N12 predicts that Cu4La3P4O2 (101) (space group #139) (thickness t = 3.9 Å) has a density of states within about 0.2 eV of the Fermi level of 0.262 states/eV per atom. DFT-r2SCAN predicts that a neutral vacancy on the Cs sublattice in CoLiCs2C6N6 (space group #225) (32-atom cell, chemical potentials of the pure elements) has a formation energy of 6.02 eV. HISS+SOC gives GaMgAs (001) (space group #5) (thickness t = 7.5 Å) a work function of 3.45 eV. DFT-r2SCAN predicts that Rh3Mn2Ge (space group #164) has a lowest optical phonon at the zone centre (negative if imaginary) of 149.6 cm⁻¹. DFT-HSE06 predicts that a neutral Fe interstitial in Rb2MgFeH6 (space group P-3m1) (60-atom cell, from the pure elements) has a formation energy of 3.48 eV. DFT-PBEsol gives O on the N site in GaInNSb (space group #31) (sublattice concentration 1/8) a density of states within about 0.4 eV of the Fermi level of 0.231 states/eV per atom. DFT-r2SCAN predicts that Pd3Ti3SiGe2 (space group #189) has a density of states within about 0.4 eV of the Fermi level of 0.584 states/eV per atom and an energy of mixing from TiPdGe and TiPdSi in the P-62m structure of -10.74 meV/atom. DFT-HSE06 gives ZnCd2PbSe4 (space group #8) a theoretical band gap of 0.93 eV. DFT-HSE06 gives Ni2CoMoSi5 (010) (space group #44) (thickness t = 7.6 Å) a density of states within about 0.2 eV of the Fermi level of 0.271 states/eV per atom. r2SCAN+rVV10 predicts that Sb on the Te site (site 2 of 3) in NbHf2S3Te3 (space group #156) (sublattice concentration 1/12) (remark: doubtful) has a substitution energy of 1.31 eV. DFT-r2SCAN predicts that Cu on the Ni site (12-fold site) in Ni8ZrLaB2 (space group #191) (sublattice concentration 1/24) has a lattice constant a of 4.931 Å, a lattice constant c of 6.967 Å, a mean distance from the doped site to its 2 nearest neighbours of 2.087 Å and a change in volume per atom of 0.400 %. HSE03 predicts that the (11-20) surface of Si5C3 (space group P3m1) (7.9 Å film) has a density of states within about 0.2 eV of the Fermi level of 0.205 states/eV per atom.